DFT results

Calculations on a (1 0 0)-oriented MoP2 surface in C2/m, No. 12 (t_film = 3.7 Å) with GGA-PBEsol yield a surface formation energy of 1.7 J m⁻².
Calculations on S_Cl in LiCl in R-3m, No. 166 (biaxial ε∥ = +1% on (111), 6.25% S) with PBE+D4 yield a M_tot per cell of 1 μB and a largest on-site spin moment of 0.853 μB.
With PBE+D3(BJ), we obtain for a (1 1 0)-oriented tetragonal GaAgS2 surface (t_film = 4.1 Å) an EA of 3.9 eV.
Calculations on SnSi4Ge4C in Cm, No. 8 with r2SCAN meta-GGA (remark: doubtful: it includes the strain energy of another functional's geometry) yield a ΔH_mix relative to SnSi4Ge5 (Cm) and SnSi4C5 (Cm) of 179.2 meV/atom.
With PET-OMat-S (machine-learned potential), we obtain for C_B (site 2 of 2) in NbScB4 in Pmmm, No. 47 (1/16 substitution) a substitutional energy of 1.3 eV.
Calculations on TiHfSe4 in Pc, No. 7 with r2SCAN meta-GGA (remark: doubtful: it includes the strain energy of another functional's geometry) yield an enthalpy of formation of -1.2 eV atom⁻¹.
With GGA-PBEsol, we obtain for Cu_i^0 in ZrHfO4 in Pc, No. 7 (supercell of 24 atoms) a maximum displacement of a host atom from its unrelaxed position of 0.256 Å.
With GGA-PBEsol, we obtain for Li_Mg^0 in MgLiH3 in R3c, No. 161 (supercell of 70 atoms) a M_tot per cell of 0.999 μB and a largest on-site spin moment of 0.040 μB.
Experimentally, Ta (Im-3m) has a mean surface energy of 2.5 J/m² (solid-vapor, at the melting point). Calculations on a (1 1 0)-oriented Ta surface in Im-3m, No. 229 (t_film = 13.9 Å) with RPBE (remark: doubtful: it includes the strain energy of another functional's geometry) yield a surface formation energy of 2.3 J m⁻².
Calculations on InBP2 in R3m, No. 160 ((0001) biaxial strain ε∥ = -1%, ordered-cell indexing) with GGA-PBE yield an electronic DOS in a window of about ±0.4 eV centered on the Fermi energy of 0.108 states/eV per atom.
Calculations on a (0 1 0)-oriented NbTiSi4 surface in P2_1/m, No. 11 (t_film = 7.1 Å) with PW91 (remark: doubtful: it includes the strain energy of another functional's geometry) yield a surface formation energy of 1.4 J m⁻².
Calculations on MnW in Pm-3m with SCAN yield an electronic DOS in a window of about ±0.4 eV centered on the Fermi energy of 1.006 states/eV per atom, a spin polarisation of the electronic states near the Fermi level of 52.98 % and a largest on-site spin moment of 1.751 μB.
With rSCAN, we obtain for Vac_Mo^0 (site 1 of 2) in Mo3VN4 in P-3m1, No. 164 (32-atom supercell, referenced to the pure elements) (remark: doubtful: it includes the strain energy of another functional's geometry) a formation energy of 1.7 eV.
With GGA-PBE, we obtain for a two-dimensional structure of TiZrTe4 an electronic DOS in a window of about ±0.4 eV centered on the Fermi energy of 0.400 states/eV per atom.
With optB88-vdW, we obtain for a (0 1 0)-oriented Al2Ti surface in Cmmm, No. 65 (t_film = 6.0 Å) an electronic DOS in a window of about ±0.2 eV centered on the Fermi energy of 0.414 states/eV per atom.
Calculations on a sheet of SnPtS4 in C2/m (4 layers) with PBE+D3(BJ) (remark: doubtful) yield a hole eff. mass (directional harmonic avg.) of 0.411 m0.